optB86b-vdW run on Mo2SiS6 (P-3m1, no. 164) finished: energy of formation = -0.8 eV/atom
r2SCAN run on ZnAl2SnSb4 (P-42m, no. 111) finished: energy of formation = -0.2 eV/atom
r2SCAN run on Y2Ru3Ge (R-3m, no. 166) finished: energy of formation = -0.5 eV/atom
r2SCAN+rVV10 run on Cs7O2I3 (Cmmm, no. 65) finished: energy of formation = -1.5 eV/atom
r2SCAN run on Pd5Au6Sb (P4/mmm) finished: energy of formation = -0.2 eV/atom
r2SCAN+rVV10 run on cubic BaTiO3 (Pm-3m, no. 221) finished: energy of formation = -3.5 eV/atom; vs expt.: BaTiO3 (P4mm): formation enthalpy -1659.8 kJ/mol (298 K)
r2SCAN run on Hf3MoC4 (Cmmm) finished: energy of formation = -0.8 eV/atom
rev-vdW-DF2 run on Bi7Te10I (P3m1) finished: energy of formation = -0.2 eV/atom
r2SCAN run on YRh(BO3)2 (R32, no. 155) finished: energy of formation = -2.5 eV/atom
HSE06 run on BaInGaS4 (I-4, no. 82) finished: energy of formation = -1.3 eV/atom
r2SCAN run on YNbCo2Sb2 (P-4m2, no. 115) finished: energy of formation = -0.6 eV/atom
r2SCAN+U run on Na3CaFe2(PO4)3 (C2/c, no. 15) finished: energy of formation = -2.5 eV/atom
r2SCAN+rVV10 run on KLi2BaBi2Te2 (P4mm) finished: energy of formation = -1.1 eV/atom
r2SCAN+D4 run on YbB (Cmcm) finished: energy of formation = -0.4 eV/atom
r2SCAN run on La2Au6Cd (Fmmm, no. 69), without spin polarization finished: energy of formation = -0.7 eV/atom
r2SCAN run on Rh4AgIn5 (P3m1, no. 156) finished: energy of formation = -0.3 eV/atom
r2SCAN run on BaSiO3 (P-1, no. 2) finished: energy of formation = -3.2 eV/atom; vs expt.: BaSiO3 (P212121): formation enthalpy -1618 kJ/mol, or -3.3539 eV/atom (298 K)
r2SCAN run on Hg2AuPO4 (Pbam, no. 55) finished: energy of formation = -1.2 eV/atom
r2SCAN run on Tm2O3 (R-3c, no. 167) finished: energy of formation = -4.0 eV/atom; vs expt.: Tm2O3 (body-centred cubic): formation enthalpy -451.4 kcal/mol (298.15 K)
r2SCAN run on ordered Hf0.25Zr0.75N (Pm-3m, no. 221) finished: energy of formation = -1.9 eV/atom
r2SCAN+U run on Co3Mn7O11 (P21) finished: energy of formation = -1.7 eV/atom
r2SCAN run on Mg3Ta3W2Au4 (P4/mmm, no. 123) finished: energy of formation = -0.3 eV/atom
r2SCAN+rVV10 run on (NO)(PF6) (Pc, no. 7) finished: energy of formation = -2.1 eV/atom
r2SCAN run on K4Ga3AlO8 (Pca21, no. 29) finished: energy of formation = -2.2 eV/atom